With r²SCAN, we obtain for Ti2VC2Si (P-6m2) a bulk resistivity at room temperature of 41.1 μΩ cm.

With HSE, we obtain for Mn₈BC₃ (P422, no. 89) a computed VBM–CBM gap of 0.00 eV.